DFT results

Calculations on BeHgSi2As4 (I-4) with MACE-MPA-0 (machine-learned potential) yield a bulk elastic modulus of 71 GPa.
Measurements on Nb2O5 (α) find an electron mass of 4 m_e (oxygen-deficient, n-type, Seebeck effect). Calculations on R-Nb$_{2}$O$_{5}$ ((010) biaxial strain, ε$_{∥}$ = +2%, ε$_{⊥}$ = 0) with PBEsol yield an electron effective mass of 0.66 m_0.
With PBEsol+DMFT, we obtain for the ruthenium tungsten oxide RuWO$_{5}$ (Amm2) (-0.75% biaxial strain parallel to (100)) a calculated electronic band gap of 0.00 eV.
Calculations on KCuSe (P4/nmm) with HLE17 (remark: doubtful) yield a harmonic mean of the directional hole effective masses of 0.803 m_0.